DFT results

PBEsol run on HfVO4, isolated sheet (remark: doubtful: the average over energy may be far from the value at the Fermi level itself, and can even change the other way) finished: average DOS within approximately ±0.2 eV of the Fermi level = 0.654 states/eV per atom